Calculated properties

Zr(C2H4)F3 adsorbate on D0₂₃-type ZrAl3(110), Al termination | rev-vdW-DF2 | intra-adsorbate Zr–H bond length: 2.25 Å | largest Zr-F bond length inside the adsorbate: 2.14 Å